DFT results

Task: estimate the transition-state theory on ωB97M-V//r²SCAN+rVV10 result for the reaction [C4H10O3P]H* + Hf(NEtMe)4 → [C4H10O3P]Hf(NEtMe)3* + HNEtMe (Hf(NEtMe)4 = tetrakis(ethylmethylamido)hafnium) at a full inhibitor layer of butylphosphonic acid (bound by BuPO3H2 + OH* → PC4H10O3* + H2O; 3.3 per nm²) on amorphous HfO2 with 6.7×10¹⁴ OH/cm² (lateral cell area 1.19 nm², under 10 Pa of gas) (remark: not checked against measurements; one patch of a glass that a learned potential made; with estimated vibrations).
Answer: Arrhenius activation energy for desorption of the gaseous product at 250 °C 0.58 eV and 250 °C desorption rate constant of the gaseous product, as log10(k/s⁻¹) 10.9

Task: estimate the transition-state theory on r²SCAN+rVV10 result for the reaction Ru(C5H5)* + H2 → RuH* + CpH on methylated amorphous SiO2 (a model of SiOCH), with 2.8 Si-CH3 and 1.4 OH per nm², carrying the product of O-H* + RuCp2 → O-Ru(C5H5)* + CpH (lateral cell area 1.45 nm², under 10 Pa of gas) (remark: not checked against measurements; one patch of a glass that a learned potential made; the slab may have a lower form; with estimated vibrations).
Answer: Arrhenius activation energy for desorption of the gaseous product at 250 °C 2.90 eV, log10 of the pre-exponential factor for product desorption in s⁻¹ at 250 °C 18.5 and 250 °C desorption rate constant of the gaseous product, as log10(k/s⁻¹) -9.5

Task: estimate the transition-state theory on HSE06-D3(BJ)//r²SCAN+rVV10 result for the reaction O-H* + HfCp(OMe)3 → O-Hf(C5H5)(OMe)2* + MeOH (HfCp(OMe)3 = (cyclopentadienyl)trimethoxohafnium) on amorphous Ta2O5 with 4.7×10¹⁴ OH/cm² (lateral cell area 1.27 nm², under 10 Pa of gas) (remark: not checked against measurements; one patch of a glass that a learned potential made; the slab has a lower form; with estimated vibrations).
Answer: Arrhenius activation energy for desorption of the gaseous product at 250 °C 0.92 eV and 250 °C desorption rate constant of the gaseous product, as log10(k/s⁻¹) 10.9

Q: What does transition-state theory on HSE06-D3(BJ)//r²SCAN+rVV10 give for the reaction O-H* + HfCp(NMe2)3 → O-Hf(C5H5)(NMe2)2* + HNMe2 (HfCp(NMe2)3 = (cyclopentadienyl)tris(dimethylamido)hafnium) on amorphous TiO2 with 4.1 OH per nm² (1.46 nm² cell, gas at 10 Pa) (remark: not checked against measurements; an upper limit; one patch of a glass that a learned potential made)?
A: The Arrhenius activation energy for desorption of the gaseous product at 250 °C is 1.36 eV and the 250 °C desorption rate constant of the gaseous product, as log10(k/s⁻¹) is 5.2.